| crystal | system | functional | remark | band position with Morse anharmonic correction [cm⁻¹] |
|---|---|---|---|---|
| α-cristobalite SiO2(101) with 4.9 single silanols per nm² | band of the O-H stretch of weakly hydrogen-bonded OH bonded to Si (the higher in wavenumber of 2 such; one mode per cell) at the reacting site before the step Mg-O-H* + Hf(NMe2)4 → Mg-O-Hf(NMe2)3* + HNMe2 (earlier: MgCp2 binds at O-H and loses Cp as CpH, then H2O replaces the grafted group's Cp with OH, releasing CpH), 1.6 nm² cell | r2SCAN+rVV10 | such values missed their lab check in r2SCAN+rVV10; other bonds also changed, which the equation doesn't show; rough for a hydrogen-bonded group | 3491 |